Calculated properties

Rb2Ga2SiGe (space group P-6m2); MACE-MPA-0 (machine-learned potential) (remark: without LO-TO splitting); top zone-centre optical mode 289 cm⁻¹
Ga5P2As2Sb (space group R3m), at 3 GPa; r2SCAN meta-GGA (remark: without LO-TO splitting); top zone-centre optical mode 387 cm⁻¹
Cu3Au-type Pt3In; SG4 (remark: without LO-TO splitting); top zone-centre optical mode 190 cm⁻¹
GaAlSb2 (space group R3m); HSE06 hybrid DFT (remark: without LO-TO splitting); top zone-centre optical mode 331 cm⁻¹
TiVW2N4 (space group Pmm2); DFT (PBEsol) (remark: without LO-TO splitting); top zone-centre optical mode 644 cm⁻¹
Ti2Rh4SiGe (space group Cmmm), +0.75% biaxial strain in the (001) plane; DFT (PBEsol) (remark: without LO-TO splitting); top zone-centre optical mode 360 cm⁻¹
Mg2NbPd3 (space group P4/mmm); MACE-MPA-0 (machine-learned potential) (remark: without LO-TO splitting); top zone-centre optical mode 272 cm⁻¹
CaPd3Ge (space group P4mm); HSE06 hybrid DFT (remark: without LO-TO splitting); top zone-centre optical mode 272 cm⁻¹
Ba4P2ClBr (space group P2/m); DFT (PBEsol) (remark: without LO-TO splitting); top zone-centre optical mode 229 cm⁻¹
ZrSi (space group Fm-3m); r2SCAN meta-GGA (remark: without LO-TO splitting); top zone-centre optical mode 350 cm⁻¹
Zr2Co2Ag (space group Immm), +0.75% biaxial strain in the (001) plane; EAM (force field) (remark: doubtful: it relaxed to a cell whose proportions differ from the given one's by over 8%; without LO-TO splitting); top zone-centre optical mode 298 cm⁻¹
TiAgAu (space group I4mm); DFT (PBEsol) (remark: without LO-TO splitting); top zone-centre optical mode 231 cm⁻¹